Computed values

Task: estimate the HSEsol result for MoMn2Al5 (I4/mmm) (-4.5% uniaxial strain along [100]).
Answer: mean atomic volume 14.2 Å³ per atom

Task: estimate the GGA-PBEsol result for rhombohedral ZnIrF6 (R-3).
Answer: E_form -1.75 eV/atom